Calculated properties

a-Al2O3/O-Co(C5H5)* with 7.2 OH nm⁻², formed via O-H* + CoCp2 → O-Co(C5H5)* + CpH, reaction Co(C5H5)* + H2 → CoH(C5H5)* + H* (with that H on an atom that held the fragment), lateral cell area 1.11 nm², under 10 Pa of gas by transition-state theory on r2SCAN+rVV10 (remark: not checked against measurements; includes a rearrangement of the surface; its electronic state is in doubt; one patch of a glass that a learned potential made; the precursor's own reaction is doubtful; the product can fall back, so it assumes a further step that takes 1 s; the product is barely a minimum; the reference surface isn't in its lowest form; the slab has a lower form; with estimated vibrations) => log10(net TOF / s⁻¹) at 150 °C, without competing reactions -14.9, log10(net TOF / s⁻¹) at 250 °C, without competing reactions -14.4, log10(net TOF / s⁻¹) at 350 °C, without competing reactions -14.1, log10(net TOF / s⁻¹) at 450 °C, without competing reactions -13.8
pristine Cu(111), reaction Hf(OiPr)4 → C12H27HfO4* + H* (by C-H scission; Hf(OiPr)4 = tetraisopropoxohafnium) at a full inhibitor layer of acetic acid (bound by AcOH → C2H3O2* + ½ H2; 6.7 per nm²), in-plane cell area 1.48 nm² by r2SCAN+rVV10 (remark: the inhibitors move aside, over an unknown barrier) => Bader atomic charge of the C atom taking part in the reaction, at the transition state 0.69 e, Bader atomic charge of the H atom taking part in the reaction, at the transition state -0.24 e
bare C54-phase TiSi2(001), reaction HfCp(OMe)3 → Hf(C5H5)(OMe)2* + OMe* (HfCp(OMe)3 = (cyclopentadienyl)trimethoxohafnium), lateral cell area 1.57 nm², under 10 Pa of gas by transition-state theory on r2SCAN+rVV10 (remark: this method missed its lab check on sticking probabilities; other bonds change too; the product can fall back, so it assumes a further step that takes 1 s; the slab has a lower form) => log10(net TOF / s⁻¹) at 150 °C, without competing reactions -0.5, log10(net TOF / s⁻¹) at 250 °C, without competing reactions -0.2, log10(net TOF / s⁻¹) at 350 °C, without competing reactions -0.1, log10(net TOF / s⁻¹) at 450 °C, without competing reactions 0.1
bare Pt(111), reaction [C4H9O3P]H* + Hf(NMe2)4 → [C4H9O3P]Hf(NMe2)3* + HNMe2 (Hf(NMe2)4 = tetrakis(dimethylamido)hafnium) at a full inhibitor layer of butylphosphonic acid (bound by BuPO3H2 → PC4H10O3* + ½ H2; 4.8 per nm²), less one molecule per cell,, 1.67 nm² cell by rev-vdW-DF2//r2SCAN+rVV10 (remark: not checked against measurements; the reference layer relaxed to a lower form) => ΔE, separated reactants → adsorbed products -2.57 eV, ΔE_rxn (separated reactants → separated products) -1.53 eV
TiN(100) (clean surface), reaction [C4H10N]* + MoO2Cl2 → Cl* + [C4H10N]MoO2Cl* at a full inhibitor layer of butylamine (bound by BuNH2 → C4H10N* + ½ H2; 5.6 per nm²), less one molecule per cell,, lateral cell area 1.78 nm², under 10 Pa of gas by transition-state theory on r2SCAN+rVV10 (remark: not checked against measurements; from a constrained structure, not a true saddle; no saddle was found; with estimated vibrations) => lg(rf / s⁻¹) per site, reverse reaction excluded, T = 400 °C 4.2
amorphous SiO2 with 4.1 OH per 100 Å² of surface, reaction O-H* + Cu(dmap)2 → O-Cu(dmap)* + Hdmap (Cu(dmap)2 = bis(1-dimethylamino-2-propoxo)copper) at a full inhibitor layer of (dimethylamino)trimethylsilane (bound by SiMe3(NMe2) + H* → SiC3H9* + C2H7N; 2.8 per nm²), lateral cell area 1.45 nm², under 10 Pa of gas by transition-state theory on optB88-vdW//r2SCAN+rVV10 (remark: not checked against measurements; one patch of a glass that a learned potential made; the slab has a lower form; with estimated vibrations) => log10 of the rate constant of the reverse reaction in s⁻¹ at 250 °C 8.5, log10 of the reactive sticking probability at 250 °C -19.0
amorphous TiO2 with 4.1 OH per 100 Å² of surface, reaction Mo(C6H6)2 → Mo(C6H6)* + C6H6, lateral cell area 1.46 nm², under 10 Pa of gas by transition-state theory on r2SCAN+rVV10 (remark: this method missed its lab check on sticking probabilities; a lower path may exist; a spin crossing wasn't calculated; a structure isn't fully relaxed; one patch of a glass that a learned potential made; the saddle covers only part of the step; the saddle may be that of another motion) => log10 of the reactive sticking probability at 250 °C -2.4
hydroxylated h-La2O3(0001) with 10.0 OH nm⁻², MoO2Cl2 adsorbed, in-plane cell area 1.20 nm² by HSE06-D3(BJ)//r2SCAN+rVV10 (remark: not checked against measurements; includes a surface proton's move; the slab has a lower form; the surface has many forms, and lower ones may exist) => ΔE_ads for the molecularly adsorbed state (negative = stable) -3.30 eV